{"formula": "double perovskite barium nickel tungstate", "case": "under +4.5% shear between [110] and [001]", "xc": "DFT (PBEsol)", "average nearest-neighbor distance ⟨dNN⟩ [Å]": 2.120, "shortest Ba nearest-neighbour distance [Å]": 2.792, "d_max from Ba to its first coordination shell [Å]": 2.884}
{"formula": "TlInN2", "sg": "Cm", "case": "+1.5% shear strain between [001] and [010]", "xc": "DFT (PBEsol)", "average nearest-neighbor distance ⟨dNN⟩ [Å]": 2.172, "shortest N nearest-neighbour distance [Å]": 2.147, "d_max from N to its first coordination shell [Å]": 2.245}
{"formula": "W3MoS8", "sg": "P-6m2", "case": "(0001) biaxial strain, ε∥ = +2.4%, ε⊥ = 0", "xc": "PBE+D3(BJ)", "average nearest-neighbor distance ⟨dNN⟩ [Å]": 2.422, "shortest Mo nearest-neighbour distance [Å]": 2.418, "d_max from Mo to its first coordination shell [Å]": 2.418}
{"formula": "CdCoBr4", "case": "sheet, +2% biaxial strain in its plane", "xc": "DFT (PBE)", "average nearest-neighbor distance ⟨dNN⟩ [Å]": 2.665, "thickness between the outermost atoms [Å]": 2.945, "shortest Cd nearest-neighbour distance [Å]": 2.808, "d_max from Cd to its first coordination shell [Å]": 2.834}
{"formula": "Ta4Ru2N3", "sg": "C2/m", "case": "(001) biaxial strain, ε∥ = +1.5%, ε⊥ = 0", "xc": "r2SCAN meta-GGA", "average nearest-neighbor distance ⟨dNN⟩ [Å]": 2.132, "shortest Ru nearest-neighbour distance [Å]": 2.200, "d_max from Ru to its first coordination shell [Å]": 2.254}
{"formula": "Na9Sn4", "sg": "Cmcm", "case": "under +1.5% shear between [010] and [001]", "xc": "DFT (PBE)", "average nearest-neighbor distance ⟨dNN⟩ [Å]": 3.158, "shortest Sn nearest-neighbour distance [Å]": 2.847, "d_max from Sn to its first coordination shell [Å]": 3.382}
{"formula": "CuCrO2 (cuprous chromite)", "sg": "C2/m", "case": "(001) biaxial strain, ε∥ = +1%, ε⊥ = 0", "xc": "DFT (PBEsol)", "average nearest-neighbor distance ⟨dNN⟩ [Å]": 1.880, "shortest Cr nearest-neighbour distance [Å]": 1.981, "d_max from Cr to its first coordination shell [Å]": 1.984}
{"formula": "Ba2TiSnO6", "sg": "Amm2", "case": "+2.4% uniaxial deformation along [001], cell otherwise fixed", "xc": "DFT (PBEsol)", "average nearest-neighbor distance ⟨dNN⟩ [Å]": 2.130, "shortest O nearest-neighbour distance [Å]": 1.838, "d_max from O to its first coordination shell [Å]": 2.088}
{"formula": "NaMnO2", "sg": "P-1", "case": "-3.6% biaxial strain in the (001) plane, other dimensions held", "xc": "DFT (PBEsol)", "average nearest-neighbor distance ⟨dNN⟩ [Å]": 1.979, "shortest Na nearest-neighbour distance [Å]": 2.272, "d_max from Na to its first coordination shell [Å]": 2.364}
{"formula": "LaInSc2O6", "sg": "R3", "case": "constrained to the LaYSc2O6 lattice", "xc": "DFT (PBEsol)", "average nearest-neighbor distance ⟨dNN⟩ [Å]": 2.137, "average distance from the In site to its 6 nearest neighbors [Å]": 2.252}
{"formula": "CdZnTe2", "sg": "P-4m2", "case": "+1.6% uniaxial deformation along [001], cell otherwise fixed", "xc": "DFT (PBE)", "average nearest-neighbor distance ⟨dNN⟩ [Å]": 2.750, "shortest Zn nearest-neighbour distance [Å]": 2.712, "d_max from Zn to its first coordination shell [Å]": 2.712}
{"formula": "Ti2N2O", "sg": "Cmc2_1", "case": "+2% uniaxial deformation along [100], cell otherwise fixed", "xc": "DFT (PBEsol)", "average nearest-neighbor distance ⟨dNN⟩ [Å]": 1.856, "shortest Ti nearest-neighbour distance [Å]": 1.826, "d_max from Ti to its first coordination shell [Å]": 1.928}
{"formula": "AgAl3", "sg": "C2/m", "case": "+1.6% biaxial strain in the (001) plane, other dimensions held", "xc": "DFT (PBEsol)", "average nearest-neighbor distance ⟨dNN⟩ [Å]": 2.773, "shortest Al nearest-neighbour distance [Å]": 2.757, "d_max from Al to its first coordination shell [Å]": 2.969}
{"formula": "Hf3ZrN4", "sg": "C2/m", "case": "(010) biaxial strain, ε∥ = -3%, ε⊥ = 0", "xc": "DFT (PBE)", "average nearest-neighbor distance ⟨dNN⟩ [Å]": 2.200, "shortest N nearest-neighbour distance [Å]": 2.190, "d_max from N to its first coordination shell [Å]": 2.273}
{"formula": "SiGe", "sg": "P3m1", "case": "+3.6% uniaxial deformation along [11-20], cell otherwise fixed", "xc": "DFT (PBEsol)", "average nearest-neighbor distance ⟨dNN⟩ [Å]": 2.400, "shortest Ge nearest-neighbour distance [Å]": 2.416, "d_max from Ge to its first coordination shell [Å]": 2.487}
{"formula": "SnSSe", "case": "isolated sheet, -1.6% in-plane biaxial strain", "xc": "DFT (PBEsol)", "average nearest-neighbor distance ⟨dNN⟩ [Å]": 2.607, "thickness between the outermost atoms [Å]": 3.101, "shortest S nearest-neighbour distance [Å]": 2.577, "d_max from S to its first coordination shell [Å]": 2.577}
{"formula": "MoTiN2", "sg": "P4/mmm", "case": "on the lattice of ZrTiN2", "xc": "DFT (PBEsol)", "average nearest-neighbor distance ⟨dNN⟩ [Å]": 2.200, "average distance from the Mo site to its 6 nearest neighbors [Å]": 2.204}
{"formula": "CsGaRe2O6", "sg": "P4/mmm", "case": "under +3.38% shear between [100] and [001]", "xc": "DFT (PBEsol)", "average nearest-neighbor distance ⟨dNN⟩ [Å]": 1.985, "shortest O nearest-neighbour distance [Å]": 1.869, "d_max from O to its first coordination shell [Å]": 2.104}
{"formula": "YFe3AlSi", "sg": "P6_3/mmc", "case": "constrained to the YRu3AlSi lattice", "xc": "DFT (PBE)", "average nearest-neighbor distance ⟨dNN⟩ [Å]": 2.588, "average distance from the Fe site to its 8 nearest neighbors [Å]": 2.616}
{"formula": "MoReSe4", "case": "sheet", "xc": "DFT-LDA", "average nearest-neighbor distance ⟨dNN⟩ [Å]": 2.495, "thickness between the outermost atoms [Å]": 3.579, "a-axis lattice constant [Å]": 3.174, "lattice parameter b [Å]": 5.639, "average distance from the Se site to its 3 nearest neighbors [Å]": 2.515}
{"formula": "GaAl11", "sg": "Amm2", "case": "under +1.12% shear between [010] and [001]", "xc": "DFT (PBEsol)", "average nearest-neighbor distance ⟨dNN⟩ [Å]": 2.810, "shortest Al nearest-neighbour distance [Å]": 2.805, "d_max from Al to its first coordination shell [Å]": 2.872}
{"formula": "NiGeS2", "sg": "P-3m1", "case": "constrained to the NiPtS2 lattice", "xc": "DFT (PBEsol)", "average nearest-neighbor distance ⟨dNN⟩ [Å]": 2.395, "average distance from the Ge site to its 8 nearest neighbors [Å]": 2.570}
{"formula": "LaBiTi2O6", "sg": "P4/mmm", "case": "constrained to the LaBiAl2O6 lattice", "xc": "DFT (PBE)", "average nearest-neighbor distance ⟨dNN⟩ [Å]": 2.050, "average distance from the Ti site to its 6 nearest neighbors [Å]": 1.903}
{"formula": "L12 Ni3Ge", "case": "constrained to the Ni3Mn lattice", "xc": "DFT (PBEsol)", "average nearest-neighbor distance ⟨dNN⟩ [Å]": 2.478, "average distance from the Ge site to its 12 nearest neighbors [Å]": 2.478}
{"formula": "Y7GaN8", "sg": "P3m1", "case": "constrained to the In7GaN8 lattice", "xc": "DFT (PBEsol)", "average nearest-neighbor distance ⟨dNN⟩ [Å]": 2.103, "average distance from the Y site to its 4 nearest neighbors [Å]": 2.156}
{"formula": "WVS2Te2", "case": "isolated sheet, -1.5% in-plane biaxial strain", "xc": "DFT (PBE)", "average nearest-neighbor distance ⟨dNN⟩ [Å]": 2.480, "thickness between the outermost atoms [Å]": 3.332, "shortest W nearest-neighbour distance [Å]": 2.380, "d_max from W to its first coordination shell [Å]": 2.408}
{"formula": "C15 Laves phase BaPd2", "case": "constrained to the BaRh2 lattice", "xc": "DFT (PBEsol)", "average nearest-neighbor distance ⟨dNN⟩ [Å]": 2.902, "average distance from the Pd site to its 6 nearest neighbors [Å]": 2.744}
{"formula": "WSnS4", "sg": "Imma", "case": "-3% biaxial strain in the (001) plane, other dimensions held", "xc": "DFT (PBEsol)", "average nearest-neighbor distance ⟨dNN⟩ [Å]": 2.419, "shortest S nearest-neighbour distance [Å]": 2.367, "d_max from S to its first coordination shell [Å]": 2.606}
{"formula": "FeCo2", "sg": "R3m", "case": "(10-10) biaxial strain, ε∥ = +3%, ε⊥ = 0", "xc": "DFT (PBEsol)", "average nearest-neighbor distance ⟨dNN⟩ [Å]": 2.420, "shortest Fe nearest-neighbour distance [Å]": 2.304, "d_max from Fe to its first coordination shell [Å]": 2.877}
{"formula": "MgGeO3", "sg": "Cm", "case": "on the lattice of MgSiO3", "xc": "DFT (PBE)", "average nearest-neighbor distance ⟨dNN⟩ [Å]": 1.817, "first-shell ⟨d⟩ at the Ge site [Å]": 1.835}
{"formula": "PbIn2Te4", "case": "isolated sheet", "xc": "r2SCAN meta-GGA", "average nearest-neighbor distance ⟨dNN⟩ [Å]": 3.022, "thickness between the outermost atoms [Å]": 10.86, "a-axis lattice constant [Å]": 4.339, "average distance from the In site to its 6 nearest neighbors [Å]": 3.037}
{"formula": "VSn2", "sg": "P6422", "case": "+3.6% uniaxial strain along [0001], other dimensions held", "xc": "DFT (PBEsol)", "average nearest-neighbor distance ⟨dNN⟩ [Å]": 2.926, "shortest Sn nearest-neighbour distance [Å]": 2.926, "d_max from Sn to its first coordination shell [Å]": 3.054}